Calculated properties

V_O defect in the interface region of a-Hf0.5Zr0.5O2 on a-SiO2, 0.3 Å into the amorphous Hf0.5Zr0.5O2 from interface 1
functional: HISS
remark: one site in one model; shallow levels aren't counted; a lower structure may be missing
energetically favored charge state with the Fermi level at the top of the valence band of amorphous Hf0.5Zr0.5O2: 2 e
stable charge state with the Fermi level at the conduction band minimum of a-Hf0.5Zr0.5O2: 0.00 e